Computed values

HSE06 predicts that substitutional C on the Sn site (site 1 of 2) in Sn3Si5 in I-42m, tetragonal (1 in 15) has a calculated largest eigenvalue gap in the neighborhood of the Fermi level of 1.017 eV and a calculated E_gap (HOMO-LUMO) of 1.017 eV.

SevenNet-0 (machine-learned potential) gives MnFe5Al6 in Cmmm an isotropic shear modulus μ (Hill approximation) of 78.04 GPa, a Young's modulus (Voigt–Reuss–Hill average) of 201.8 GPa, a Voigt-Reuss-Hill Poisson ratio ν_VRH of 0.293, a longitudinal sound speed in the polycrystalline material of 6.817 km s⁻¹, a shear sound speed (polycrystalline) of 3.691 km s⁻¹ and an elastic Debye temperature θ_D of 535.9 K.

r2SCAN predicts that substitutional Al on the Fe site (site 3 of 3) in Fe3Co5Pd2 in P3m1, trigonal (11.1% Al) (remark: doubtful: the cells may differ in a second way, such as a distortion that only some of them made, so their differences needn't come from the stated change) has a density of states within about 0.4 eV of the Fermi energy of 0.861 states/eV per atom, a spin polarisation in the vicinity of the Fermi level of -66.04 %, a M_tot per cell of 51.9 μB and a maximum site-projected spin moment of 3.035 μB.

HSE06 predicts that Cl substituting for C in alpha-Ta2C in P-3m1 (16.7% Cl) has a density of states within about 0.4 eV of the Fermi energy of 0.328 states/eV per atom.

PET-OMat-S (machine-learned potential) gives Nb2Mo2Co3 in P3m1, trigonal a ΔH_f of -0.1 eV per atom.

B1WC gives Pt2IBr2Cl3 in Cc, monoclinic a calculated energy gap of 1.8 eV.

rev-vdW-DF2 gives the (110) surface of NaAlSe2 in I-42d (7.0 Å film) an ionization potential (IP) of 5.5 eV.

HSE12s predicts that ScRhSi3(100) in Cmmm, orthorhombic (7.8 Å film) has a density of states within about 0.2 eV of the Fermi energy of 0.358 states/eV per atom.

r2SCAN predicts that a neutral Cu vacancy defect (site 2 of 3) in InCu3Ga4O8 in Pmm2, orthorhombic (32-atom cell) has an average outward breathing displacement of the defect's nearest neighbours of 0.129 Å and a maximum displacement of a host atom from its unrelaxed position of 0.536 Å.

HSE06 predicts that Mg2Ga2Al3(100) in C2/m, monoclinic (9.5 Å film) (remark: doubtful: it includes the strain energy of another functional's geometry) has a surface energy of 0.7 J m-2.

PBEsol gives CaNb3O8 in Cm, monoclinic a ΔH_f of -2.8 eV per atom.

DD-r²SCANH predicts that stannite-type MgCu2SnS4 has a calculated largest eigenvalue gap in the neighborhood of the Fermi level of 1.667 eV and a calculated E_gap (HOMO-LUMO) of 1.667 eV. Measurements on it find a band gap of 1.6 eV.

PET-OMAD-S (machine-learned potential) predicts that ZrCuSi2(100) in P4/nmm, tetragonal (7.4 Å film) has a surface energy of 2.0 J m-2.

r²SCAN+SOC gives lutetium sesquitelluride in R-3, rhombohedral (remark: doubtful: it includes the strain energy of another functional's geometry) a ΔH_f of -1.5 eV per atom.

r2SCAN predicts that a neutral Ag-on-Te antisite (next to 4 Ni) in AgNi5Te8 in I-4m2, tetragonal (28-atom cell) has an average outward breathing displacement of the defect's nearest neighbours of 0.151 Å and a maximum displacement of a host atom from its unrelaxed position of 0.370 Å.

HSE12+SOC gives LuInO3 in Pnma, orthorhombic a calculated largest eigenvalue gap in the neighborhood of the Fermi level of 4.618 eV and a calculated E_gap (HOMO-LUMO) of 4.618 eV.

LDA gives Rb substituting for K in CsKSb3 in Fmmm (1 in 6) (remark: doubtful: it includes the strain energy of another functional's geometry) a ΔE_sub of 0.0 eV.

BLYP gives substitutional Sb on the As site (6-fold site) in BaAs2O6 in C2/c, monoclinic (1 in 8) a calculated largest eigenvalue gap in the neighborhood of the Fermi level of 3.244 eV and a calculated E_gap (HOMO-LUMO) of 3.244 eV.

HSE03+SOC gives Cs2NaVO4(010) in P21/m, monoclinic (9.2 Å film) an ionization potential (IP) of 5.9 eV.

HISS gives Sc5Fe in P-1, triclinic a density of states within about 0.4 eV of the Fermi energy of 0.671 states/eV per atom.

Tersoff (force field) gives the (100) surface of GaAs in P42/mnm (13.8 Å film) a surface energy of 0.6 J m-2. As measured, GaAs (zinc-blende, F-43m) has a surface energy of 0.86 J/m² ((110) face).

GW (G0W0@r²SCAN) gives Mn substituting for As (6-fold site) in As2Se3 in C2/m (1 in 12) a calculated E_gap (HOMO-LUMO) of 0.503 eV.

PET-OMat-S (machine-learned potential) gives Ti2Ta2Zn(001) in Fmmm, orthorhombic (11.0 Å film) a surface energy of 2.1 J m-2.

LDA gives TaPt2 in I4/mmm, tetragonal a C13 of 201.6 GPa, a C33 of 528.4 GPa, a C44 of 106.0 GPa and a Voigt-Reuss-Hill Poisson ratio ν_VRH of 0.381.

HSE06 predicts that Sr2SbBr in R-3m has a calculated energy gap of 1.6 eV.

PBE0 gives substitutional Ir on the Ga site (site 2 of 2) in CaGa4O7 in C2/c, monoclinic (1 in 8) a calculated largest eigenvalue gap in the neighborhood of the Fermi level of 2.812 eV and a calculated E_gap (HOMO-LUMO) of 2.812 eV.

PBEsol predicts that AlB2PAs2 in Imm2, orthorhombic has a ΔH_f of -0.1 eV per atom.

PBEsol predicts that InAl4PSb4(100) in I-4, tetragonal (14.4 Å film) has an ionization potential (IP) of 5.0 eV.

r2SCAN predicts that ThPbBr6 in P-31c, trigonal has a D_calc of 5.095 g/cm³, a mean nearest-neighbor separation of 2.874 Å, a length of lattice vector a of 7.179 Å, a lattice parameter c of 13.42 Å and an average distance from Br to its 2 nearest neighbors of 2.943 Å.

PBEsol predicts that Y substituting for La in T′-La2CuO4 in I4/mmm (1 in 10) has a density of states within about 0.4 eV of the Fermi energy of 0.240 states/eV per atom.

PBEsol+SOC predicts that UAgCu4 in F-43m, cubic (remark: not the ground state) has a density of states within about 0.4 eV of the Fermi energy of 1.149 states/eV per atom, a maximum site-projected spin moment of 1.116 μB and a maximum on-site orbital magnetic moment (absolute value) of 2.476 μB.

HSE12s gives Cs2TlAs(010) in P21/m, monoclinic (9.9 Å film) an ionization potential (IP) of 2.5 eV.